We ran PET-OMAD-S (machine-learned potential) on Sn2C3Si3 (R3m, rhombohedral) and found that its min. optical phonon freq. at Γ (imag. as negative) is 28.61 cm-1.

When BaPb (Cmcm) (-0.8% biaxial strain in the (001) plane) is calculated with GGA-PBEsol, the near-Fermi-level density of states (DOS, window half-width ≈ 0.2 eV) is 0.429 states/eV per atom, the total energy per atom referenced to zero strain is 0.904 meV atom⁻¹ and the ⟨σ∥⟩ (tension positive) is -0.463 GPa.

We ran WC on Pt2MnGa (Fm-3m) and found that its V/N is 14.6 A^3/atom.

When B2 AlPd (Pm-3m, cubic) (pressurized to 10 GPa) is calculated with revPBE, the calculated VBM–CBM gap is 0.00 eV.

When MoZr2NbB8 (Pmmm, orthorhombic) is calculated with PET-OMat-S (machine-learned potential), the formation energy per atom is -0.74 eV/atom.

When Ti2HfSr3O9 (P4/mmm, tetragonal) is calculated with GGA-PBE, the a-axis lattice constant is 4.028 angstrom, the c-axis length is 11.98 angstrom, the ρ is 5.819 g/cm^3, the avg. NN distance rNN is 2.141 angstrom, the min. O–1NN distance is 1.931 angstrom and the longest O–X distance (X = first-shell neighbor) is 2.108 angstrom.

When PbSnSSe (Pmm2) (-4.5% uniaxial strain along [001], other dimensions held) is calculated with PET-OMat-S (machine-learned potential), the total energy per atom referenced to zero strain is 10.75 meV atom⁻¹ and the uniaxial stress (tension positive) is -2.820 GPa.

We ran RPBE on a sheet of ReNbS4 and found that its electron affinity is 4.45 eV.